We ran r²SCAN on CuNiV2 (P4/mmm) and found that its bulk resistivity times mean free path along the axis where the product is largest is 12.1 ×10⁻¹⁶ Ω m².